## CrVO3 (R32), Ni substituting for Cr, 1 in 8
DFT-PBE results
remark: doubtful: the moment doesn't fit the electron count, so bands are partly filled on this k-mesh
net spin magnetization integrated over the cell: 1.137 μB
largest single-site spin moment (m<sub>max</sub>): 2.183 μB